First-principles data

crystal; symmetry; case; method; remark; result
SrAgAl6; P4/mmm; neutral Ag vacancy, 32-atom cell; DFT-r2SCAN; -; D(E) averaged from about 0.4 eV below to about 0.4 eV above E_F 0.275 states/eV per atom
InIr2Hf; #139; -; MS-PBEl; -; D(E) averaged from about 0.4 eV below to about 0.4 eV above E_F 0.216 states/eV per atom
BiAuAs; #198; -; DFT-PBEsol; -; D(E) averaged from about 0.4 eV below to about 0.4 eV above E_F 0.430 states/eV per atom
Al2GaCa2; #12; neutral aluminum vacancy (VAl) (4-fold site), supercell of 30 atoms; DFT-PBEsol; -; D(E) averaged from about 0.4 eV below to about 0.4 eV above E_F 0.528 states/eV per atom
AlTa3C2 MAX phase; -; -; r2SCAN+SOC; -; D(E) averaged from about 0.4 eV below to about 0.4 eV above E_F 0.172 states/eV per atom
W3Mo13; Amm2; -; DFT (LDA); -; D(E) averaged from about 0.4 eV below to about 0.4 eV above E_F 0.662 states/eV per atom
tetragonal yttrium dicarbide; -; sulfur atom occupying a carbon lattice site (SC), x_S = 3.12%; WC; -; D(E) averaged from about 0.4 eV below to about 0.4 eV above E_F 0.266 states/eV per atom
cubic Laves phase Ir2Yb; -; neutral ytterbium vacancy (VYb), supercell of 24 atoms; rSCAN; doubtful: the average over energy may be far from the value at the Fermi level itself, and can even change the other way; D(E) averaged from about 0.4 eV below to about 0.4 eV above E_F 0.979 states/eV per atom
Y4SiSbTe2; #10; neutral silicon-on-tellurium antisite (SiTe) (site 1 of 2), supercell of 32 atoms; HISS; -; D(E) averaged from about 0.4 eV below to about 0.4 eV above E_F 0.166 states/eV per atom
Cu3NiRuCo2; #38; -; DFT-PBEsol; -; "D(E) averaged from about 0.4 eV below to about 0.4 eV above E_F 1.155 states/eV per atom; spin polarisation near the Fermi level -4.44 %; largest on-site spin moment 1.435 μ_B; mixing energy relative to Co3NiCu3 and Ru3NiCu3 in the I4mm structure 37.25 meV atom⁻¹"
Pt7Sc; #225; gold atom occupying a platinum lattice site (AuPt) (next to 10 Pt and 2 Sc), 1 in every 28 substituted; DFT-r2SCAN; -; D(E) averaged from about 0.4 eV below to about 0.4 eV above E_F 0.883 states/eV per atom
Ag5Pt7; #10; zinc atom occupying a silver lattice site (ZnAg) (next to 5 Ag and 7 Pt), 1 in every 10 substituted; DFT-r2SCAN; -; D(E) averaged from about 0.4 eV below to about 0.4 eV above E_F 0.761 states/eV per atom
ZrSc2Ba3O9; #164; lutetium atom occupying a scandium lattice site (LuSc), 1 in every 4 substituted; optB86b-vdW; -; D(E) averaged from about 0.4 eV below to about 0.4 eV above E_F 0.854 states/eV per atom
Zn2Pd8As; #71; neutral zinc-on-palladium antisite (ZnPd) (next to 8 Pd and 4 Zn), supercell of 33 atoms; DFT-HSE06; -; D(E) averaged from about 0.4 eV below to about 0.4 eV above E_F 0.265 states/eV per atom
Ga5InSr5; #187; neutral strontium vacancy (VSr) (14-fold site), supercell of 33 atoms; DFT-r2SCAN; -; D(E) averaged from about 0.4 eV below to about 0.4 eV above E_F 0.561 states/eV per atom
Ag4Sr2SbAs3; #21; phosphorus atom occupying an arsenic lattice site (PAs) (8-fold site), 1 in every 9 substituted; BEEF-vdW; -; D(E) averaged from about 0.4 eV below to about 0.4 eV above E_F 0.258 states/eV per atom
NiPt3Co2; #123; iron atom occupying a cobalt lattice site (FeCo) (site 1 of 3), x_Fe = 25%; OFR2; -; "D(E) averaged from about 0.4 eV below to about 0.4 eV above E_F 1.124 states/eV per atom; spin polarisation near the Fermi level -40.52 %; net magnetic moment of the simulation cell (spin only) 11.8 μ_B; largest on-site spin moment 2.975 μ_B"
AuPd3La2P4; #21; -; DFT-r2SCAN; -; D(E) averaged from about 0.4 eV below to about 0.4 eV above E_F 0.328 states/eV per atom
La3Sb; #221; neutral native antimony interstitial (Sb_{i}), supercell of 32 atoms; DFT-r2SCAN; -; D(E) averaged from about 0.4 eV below to about 0.4 eV above E_F 1.041 states/eV per atom
Cr3VZr2Nb6; #65; -; DFT-r2SCAN; -; "D(E) averaged from about 0.4 eV below to about 0.4 eV above E_F 1.149 states/eV per atom; Voigt–Reuss–Hill shear modulus 21.93 GPa; Hill-averaged Young's modulus 62.89 GPa; ω_max(Γ) of the simulation cell 261.0 cm^-1; mixing energy relative to Nb2VCr and Nb2ZrCr in the P4/mmm structure 39.44 meV atom⁻¹; Poisson's ratio (Hill) 0.434"
AlCu3Pt; #160; neutral platinum vacancy (VPt), supercell of 35 atoms; DFT-PBEsol; -; D(E) averaged from about 0.4 eV below to about 0.4 eV above E_F 0.405 states/eV per atom
Pd5Al6; C2/m; Si substituting for Al (12-fold site), 1 in 30; GAM; -; D(E) averaged from about 0.4 eV below to about 0.4 eV above E_F 0.322 states/eV per atom
CuPdCa2P2; #187; platinum atom occupying a palladium lattice site (PtPd), 1 in every 4 substituted; optB86b-vdW; doubtful; D(E) averaged from about 0.4 eV below to about 0.4 eV above E_F 0.280 states/eV per atom
AuPdO2; #194; neutral palladium vacancy (VPd), supercell of 32 atoms; DFT-HSE06; -; D(E) averaged from about 0.4 eV below to about 0.4 eV above E_F 0.291 states/eV per atom